DFT results

When BuNH2 adsorbed on bare β-Mo2N(001) (coverage 0.69 per nm², intact) is calculated with r2SCAN+rVV10 (remark: the surface is metastable, as it has a lower form), the min. d(N–Mo), adsorbate N to surface Mo is 2.28 Å, the largest-magnitude change in C-N bond length on adsorption (signed) is 0.023 Å, the largest-magnitude change in C-H bond length on adsorption (signed) is 0.013 Å and the largest C-C bond length change, adsorbed minus free molecule is -0.010 Å. We ran r2SCAN+rVV10 on BuNH2 adsorbed on Mo(110), with half a layer of O in threefold hollows (2×1) (coverage 0.89 per nm², intact) and found that its min. d(N–Mo), adsorbate N to surface Mo is 2.34 Å, its largest-magnitude change in C-N bond length on adsorption (signed) is 0.030 Å, its largest C-C bond length change, adsorbed minus free molecule is -0.016 Å and its largest-magnitude change in C-H bond length on adsorption (signed) is 0.011 Å. We ran r2SCAN+rVV10 on NO adsorbed on a free monolayer of MoS2, with one top S in 16 missing (coverage 0.72 per nm², intact) and found that its min. d(N–Mo), adsorbate N to surface Mo is 2.13 Å and its largest-magnitude change in N-O bond length on adsorption (signed) is 0.100 Å.